Task: estimate the r2SCAN ΔSCF on r2SCAN+rVV10 geometries result for a C atom (in C12H15HfO; bonded to 3 C and Hf; one of 2 alike) of the adsorbed product of the step O-Hf(MeCp)2(OMe)* + H2O → O-Hf(MeCp)2(OH)* + MeOH (earlier: Hf(MeCp)2Me(OMe) binds at O-H and loses Me as CH4) on OH-terminated α-cristobalite SiO2(101) bearing 4.9 single Si–OH groups per square nanometer (adsorption density 0.61 nm⁻²) (remark: its lab check passed, but had no case like this; the product may have lower forms).
Answer: binding energy Eb of the carbon 1s level with respect to the vacuum level of the surface without adsorbates (calibrated to one measured line) 290.50 eV